DFT results

## alpha-Al2O3 in R-3c, No. 167, Rh interstitial, charge +1, spin 1, about S6 symmetry, nucleus: Al with 6 O at 1.83 to 1.98 Å, 3.7 Å from the atom with the most spin, mean of 6 alike
DD-PBE0 on HSE06 geometries results
remark: the isotropic part lacks core polarization
isotropic ²⁷Al hyperfine coupling a: 2.76 MHz
axial ²⁷Al hyperfine coupling b (A∥ = a + 2b): 0.54 MHz

## wurtzite AlN, B–O defect pair (B_Al–O_N), charge 0, spin 1/2, about Cs symmetry, nucleus: Al with 4 N at 1.87 to 1.92 Å, 3.09 Å from the atom with the most spin, mean of 2 alike
hybrid DFT (HSE06) results
remark: the isotropic part lacks core polarization
isotropic ²⁷Al hyperfine coupling a: 15.0 MHz
axial ²⁷Al hyperfine coupling b (A∥ = a + 2b): 1.17 MHz